| formula | space group | case | theory | ionization potential [eV] |
|---|---|---|---|---|
| SrPdTeO6 | P312 | (11-22) surface, ending in O over 2 O, from the bulk band edges | DFT-r2SCAN | 6.85 |